First-principles data

Formula  Space group  Theory  Atomic volume [Å^3/atom]
YTaCu2Si4  P4mm  DFT (PBEsol)  15.5